First-principles data

| Compound | Symmetry | Method | VBM-referenced center of mass of the occupied S 3p partial DOS [eV] |
|---|---|---|---|
| BaZnSiS4 | Fdd2 | r²SCAN+rVV10 | -1.87 |
| CaLaAgS3 | Pnma | r2SCAN | -2.40 |